Computed values

optB88-vdW//rev-vdW-DF2 gives CH<sub>3</sub>N(CH<sub>3</sub>)CH<sub>2</sub>CHN(CH<sub>3</sub>)CH<sub>3</sub>(ads) on Co(0001) (remark: the same calculation in rev-vdW-DF2 missed its lab check) a formation energy (gas-phase references: CH<sub>4</sub>, NH<sub>3</sub>, H<sub>2</sub>) of 4.52 eV.

r2SCAN+rVV10 predicts that the reaction Ru(chd)(CO)3 → C9H7O3Ru* + H* (by C-H scission; Ru(chd)(CO)3 = tricarbonyl(1,3-cyclohexadiene)ruthenium) at a full inhibitor layer of acetylacetone (enol) (bound by Hacac → C5H7O2* + ½ H2; 2.5 per nm²), less one molecule per cell, on bare Ru(0001) (1.57 nm² cell) (remark: not checked against measurements) has a transition-state energy relative to the separated reactants of -1.86 eV, an activation barrier from the adsorbed state of 1.34 eV, a ΔE<sub>TS</sub> = E<sub>TS</sub>(with inhibitor) − E<sub>TS</sub>(without inhibitor), best site on each surface of 1.12 eV and a final-state energy with products adsorbed, relative to reactants at infinite separation of -2.62 eV.

r²SCAN gives an In atom (bonded to 5 O; 3.40 Å from the defect) at an O vacancy holding one H (charge +1; as H on metal; the missing O was bonded to 2 In and 1 Ga; nearest metals Ga at 1.8 Å, In at 2.3 Å, In at 2.4 Å, Ga at 3.3 Å and In at 3.4 Å) in a-InGaZnO<sub>4</sub> at a low density of 5.24 g/cm³ (remark: such values missed their lab check, which had only other elements; a learned potential made the glass; the sign means little, as η is near 1) a ¹¹⁵In C_Q of -153 MHz and an electric field gradient asymmetry parameter of 0.91.

HISS predicts that a Si dangling bond (backed by three C) near the interface of SiO2 on the polar faces of 4H-SiC (0.8 Å into the 4H-SiC from interface 1, the Si face, (0001), of 4H-SiC against SiO2, total charge +1, reaction: Si-H → bare Si + H in a nearby bond) (remark: one path at one site in one model; an end point may not be fully relaxed; the same calculation in HSE06 missed its lab check) has an energy of the final state relative to the neutral passivated site alone and a hole at the valence edge of 4H-SiC of 1.88 eV.

r2SCAN-D4//PBE0-D3(BJ) gives the gas-phase reaction SnCl2(NH2)2 → SnCl(NH2)2 + Cl a BDE at 298 K of 356.6 kJ/mol.

r²SCAN predicts that a Ga atom (bonded to 4 O at 1.80 to 1.89 Å) in amorphous InGaZnO_x (In/Ga/Zn molar ratio 1/1/4) (defect-free, quenched sample 3) (remark: such values missed their lab check; a learned potential made the glass) has a ⁷¹Ga quadrupolar coupling constant C_Q of 10.5 MHz and an electric field gradient asymmetry parameter of 0.86.

PBE0-D3(BJ)//ωB97X-D3(BJ) gives gaseous IrCp(thf) (name: (cyclopentadienyl)(tetrahydrofuran)iridium) (remark: a ground state's spin is unsure) a relative electronic energy of the singlet (triplet = 0) of 0.22 eV.

DD-r2SCAN predicts that the (Cl<sub>i</sub> + Va<sub>Si</sub>) complex in c-Si (net spin 0 μB at charge +1 and 1 μB at charge 0) (remark: may be a broken-symmetry spin state; other motions may carry the capture; such barriers missed their lab check, and real ones can be far lower) has an E<sub>b</sub> (Marcus), electron capture, q = +1 of 0.17 eV.

transition-state theory on HSE06-D3(BJ)//r2SCAN+rVV10 predicts that (2,4-dimethylpentadienyl)(ethylcyclopentadienyl)ruthenium adsorbed on a full inhibitor layer of butylphosphonic acid (bound by BuPO3H2 + OH* → PC4H10O3* + H2O; 3.4 per nm²), less one molecule per cell, on amorphous SiO<sub>2</sub> with 4.1 OH/nm² (1.45 nm² cell, gas at 10 Pa) (remark: not checked against measurements; one patch of a glass that a learned potential made; the slab has a lower form; with estimated vibrations) has a lg θ<sub>eq</sub> for molecular adsorption at 250 °C, with no reactions considered of -6.3.

transition-state theory on optB88-vdW//r2SCAN+rVV10 predicts that the reaction O-H* + Ru(EtCp)2 → O-Ru(EtCp)* + EtCpH (Ru(EtCp)2 = bis(ethylcyclopentadienyl)ruthenium) at a full inhibitor layer of (dimethylamino)trimethylsilane (bound by SiMe3(NMe2) + H* → SiC3H9* + C2H7N; 2.5 per nm²), less one molecule per cell, on amorphous HfO<sub>2</sub> with 6.7 OH/nm² (1.19 nm² cell, gas at 10 Pa) (remark: not checked against measurements; from a constrained structure, not a true saddle; one patch of a glass that a learned potential made; with estimated vibrations) has an Arrhenius E<sub>a</sub> of the reaction from the adsorbed state at 250 °C of 2.29 eV, a log10 of the rate constant from the adsorbed state in s⁻¹ at 250 °C of -9.6, a log10 k<sub>r</sub> (reverse reaction, k<sub>r</sub> in s⁻¹) at 250 °C of 8.8 and a log10 of the reaction probability at 250 °C of -16.3.

r2SCAN+rVV10 gives a C atom (in C4F3; bonded to F and C, and to Si of the surface) of reacted hexafluorobutadiene (split into C4F3 (on Si and Ti) and 3 × F (on Ti)) on bare C54-phase TiSi<sub>2</sub>(001) (coverage 0.64 per nm²) (remark: the thin slab distorts; the surface is metastable, as it has a lower form; other products may be lower) a C-F bond distance of 1.35 Å, a r(C-C) of 1.37 Å, a C(adsorbate)-Si(surface) bond distance of 1.89 Å and a vertical offset Δz from the highest non-H atom of the pre-adsorption surface of 1.8 Å.

r2SCAN+rVV10 gives the reaction Si-CH3 + H2 → Si-H + CH4 of one molecule with one Si-CH3 bond in amorphous hydrogenated silicon carbonitride (a-SiCN:H) containing 39 at.% hydrogen (Si<sub>36</sub>N<sub>22</sub>C<sub>28</sub>H<sub>54</sub> model) (at one 1.87 Å bond picked for a low transition state, with the attacked Si bonded to 2 N and 2 C, and the leaving C to 3 H and 1 Si at angles of 109°, 110° and 114° to the bond, before the molecule comes) (remark: the glass is a bond-switching model) an attacked-Si Bader charge of 2.90 e and an AIM charge on the departing carbon atom of -0.70 e.

harmonic transition-state theory on r2SCAN+rVV10//rev-vdW-DF2 gives the ring-opening step cyclo[CCH(O)CH<sub>2</sub>CH<sub>2</sub>CCHCH<sub>2</sub>CH]* -> CCHCH<sub>2</sub>CHCCH<sub>2</sub>CH<sub>2</sub>CHO* on the Ir(111) surface (remark: the same calculation in rev-vdW-DF2 missed its lab check on barriers) a log10 of the rate constant of the forward reaction in s⁻¹ at 200 °C of 4.8, a log10 of the rate constant of the forward reaction in s⁻¹ at 300 °C of 6.4, a log10 of the rate constant of the forward reaction in s⁻¹ at 400 °C of 7.5 and a log10(k<sub>rev</sub>/s⁻¹) at 300 °C of 3.8.

transition-state theory on HSE06-D3(BJ)//r2SCAN+rVV10 predicts that the reaction Sc (adatom) + Ga (top layer) → Sc (top layer) + Ga (adatom) (an adatom's exchange into the top layer) on clean GaN (11-20) (1.14 nm² cell) (remark: not checked against measurements) has a log10 of the rate constant in s⁻¹ from an intermediate at 700 °C of 11.7, a log10 of the rate constant in s⁻¹ from an intermediate at 900 °C of 11.8 and a log10 of the rate constant in s⁻¹ from an intermediate at 1100 °C of 11.9.

RPBE//rev-vdW-DF2 gives H transfer to the surface, BH<sub>2</sub>OC(CF<sub>3</sub>)(CHC(CF<sub>3</sub>)(O))* → BHOC(CF<sub>3</sub>)(CHC(CF<sub>3</sub>)(O))* + H*, on Cu(111) (remark: the reactant is unbound in this method, so this means little) a barrier height from the adsorbed reactant to the transition state of 0.42 eV.

r2SCAN-D4//PBE0-D3(BJ) predicts that the gas-phase reaction TiCp(OiPr)3 → TiCpH(OiPr)2 + Me2CO (remark: not checked against measurements) has a ΔH‡ (298 K), one step of 198.4 kJ/mol.

rev-vdW-DF2//r2SCAN+rVV10 predicts that MoO2Cl2 adsorbed on a full inhibitor layer of methanethiol (bound by MeSH + OH* → CH3S* + H2O; 4.5 per nm²), less one molecule per cell, on amorphous Al2O3 with 7.2 OH per nm² (1.11 nm² cell) (remark: not checked against measurements; includes a rearrangement of the surface; one patch of a glass that a learned potential made; the slab has a lower form) has a molecular E<sub>ads</sub>, negative for exothermic adsorption of -1.20 eV.

r²SCAN gives aluminum diffusion by exchange with a vacancy in hexagonal Zr (space group P6<sub>3</sub>/mmc) (on Zr's site, paired with a vacancy of Zr) a μ(Al) at the transition state of 0.0 μ_B, a relaxation volume ΔV<sub>rel</sub> at the transition state of -14.7 Å^3 and a nearest aluminum-zirconium distance at the transition state of 2.83 Å.

DD-RSH-CAM gives interstitial W in zinc-blende GaSb (space group F-43m) (remark: a lower state may be missing; a charge may not be stable; a further charge may be stable; this method missed its lab check) a highest stable charge state of 2 e.

r2SCAN-D4//ωB97X-D3(BJ) predicts that the removal of one oxygen atom from an isolated HfOBr molecule to leave HfBr (remark: not checked against measurements) has a bond dissociation energy at 0 K of 7.93 eV.

ωB97M-V//ωB97X-D3(BJ) predicts that the gas-phase dissociation AlF3(PMe3)⁺ (in loosely held pieces) → AlF3 + PMe3⁺ (remark: not checked against measurements) has an E<sub>diss</sub> at 0 K of 0.23 eV.

detailed balance with unit sticking on optB88-vdW//rev-vdW-DF2 predicts that SiBr<sub>2</sub>Cl<sub>2</sub> adsorbed on the Si-terminated HfSi(210) surface (b < c < a) (remark: the same calculation in rev-vdW-DF2 missed its lab check on binding energies) has a lg(k<sub>des</sub>/s⁻¹) at T = 200 °C of 7.7, a lg(k<sub>des</sub>/s⁻¹) at T = 300 °C of 9.2 and a lg(k<sub>des</sub>/s⁻¹) at T = 400 °C of 10.2.

PBE0-D3(BJ)//ωB97X-D3(BJ) predicts that the gas-phase ion-pair formation e⁻ + InH2(SMe) → InH(SMe)⁺ + H⁻ + e⁻ (remark: not checked against measurements) has a thermodynamic energy threshold E<sub>thr</sub> at 0 K of 8.97 eV.

DD-PBE0 on HSE06 geometries predicts that a Va<sub>O</sub> center in tetragonal HfSiO<sub>4</sub> (space group I4<sub>1</sub>/amd) (charge -3, spin 1/2, about Cs symmetry, nucleus: Si with 3 O at 1.77 to 1.78 Å and 1 Hf at 2.53 Å, 2.53 Å from the atom with the most spin) (remark: the state is in doubt) has an integrated spin magnetization in the atom's Voronoi volume of 0.227 electrons.

rev-vdW-DF2 predicts that an ordered monolayer of the thiol C6H6S (R-SH → RS* + H*, R = phenyl, H* on a surface anion) on bare (101) surface of anatase TiO<sub>2</sub> (5.17 molecules per nm², 2 per cell) (remark: this kind of calculation missed its lab check; such changes were mostly too negative) has a WF shift vs. uncoated substrate (flat-band vacuum-level step) of -1.01 eV.

PBEsol gives silicon-doped tetragonal-phase Hf<sub>0.5</sub>Zr<sub>0.5</sub>O<sub>2</sub> (P42/nmc), doping level 6.25% of cation sites (clamped to the polar phase's (111) plane at -1% biaxial strain, in its own lowest orientation, one quasi-random Hf15Zr15Si2O64 cell) (remark: the same calculation in r2SCAN+rVV10 missed its lab check; the tetragonal cell is distorted, and is tetragonal only on average) a tr(ε^S)/3 (static, relative) of 45.6, a static permittivity normal to the film at fixed strain, with its fourfold axis at about 55° to the film's normal of 55.4, a lowest principal static κ at fixed strain of 21.6, an intermediate principal value of the clamped static dielectric tensor of 37.8 and a largest principal low-frequency dielectric constant, clamped (fixed strain) of 77.4.

detailed balance with unit sticking on rev-vdW-DF2 gives cyclo[CH(SiH3)CHCHCHCH] adsorbed on Ni/Si-terminated NiSi(111) (remark: this method missed its lab check on binding energies) a lg(k<sub>des</sub>/s⁻¹) at T = 200 °C of 0.4, a lg(k<sub>des</sub>/s⁻¹) at T = 300 °C of 3.7 and a lg(k<sub>des</sub>/s⁻¹) at T = 400 °C of 6.0.

r2SCAN ΔSCF predicts that a Se<sub>Si</sub> center in zinc blende SiGe (an ordered alloy, charge +2, atom: Ge with 3 Si at 2.40 Å and 1 Se at 2.59 Å, 2.6 Å from the defect) (remark: such values missed their lab check; one k-point can split like atoms by about 0.3 eV; less sure, as charge may have moved towards the hole) has a Ge 2p binding energy shift with respect to the pristine bulk of 1.12 eV and a final-state term of the Ge 2p CLS (referenced to the defect-free bulk) of -0.06 eV.

rev-vdW-DF2 on r2SCAN+rVV10 geometries predicts that one Xe atom in porous carbon-doped oxide (SiCOH) with a methyl-to-silicon ratio of 2:3 (Si<sub>27</sub>C<sub>18</sub>O<sub>45</sub>H<sub>54</sub> supercell) (at one cell's lowest site, centred 3.34 Å from the nearest atom of the undisturbed glass, closest contact Xe to H 3.38 Å) (remark: not checked against measurements; the glass is a bond-switching model) has a ΔE<sub>sol</sub> (free gas → dissolved state, negative if exothermic) of -0.32 eV.

CCSD(T)//PBE0-D3(BJ) gives the gas-phase reaction Cd(NEtMe)2 → Cd(NHMe)(NEtMe) + C2H4 (remark: not checked against measurements; a lower saddle may have been missed) a ΔH‡ (298 K), one step of 247.7 kJ/mol.

ωB97M-V//ωB97X-D3(BJ) gives the gas-phase dissociative ionization e⁻ + Se(OH)2 → Se(OH) + OH⁺ + 2 e⁻ (remark: not checked against measurements) a thermodynamic energy threshold E<sub>thr</sub> at 0 K of 15.82 eV.

HSE06 on r2SCAN geometries gives a Zn atom (neighbours O at 1.93, 1.99, 2.00 and 2.04 Å; H at 1.82 Å; nearest metal Zn at 2.86 Å; 1.82 Å from the defect) at interstitial H (charge 0; as H on metal; nearest metals Zn at 1.7 Å, Zn at 1.8 Å, Zn at 2.1 Å, Zn at 3.0 Å and Zn at 3.1 Å) in amorphous indium zinc oxide with an atomic In:Zn ratio of 1:5 (remark: a learned potential made the glass; the structure isn't a minimum in HSE06; this form is never the stable one in HSE06) a s-orbital spin population in the atom's PAW sphere of -0.013 electrons, a p spin population ρ<sub>p</sub> inside the atom's PAW sphere of -0.006 electrons and a d component of the site-projected spin magnetisation (PAW sphere) of 0.066 electrons.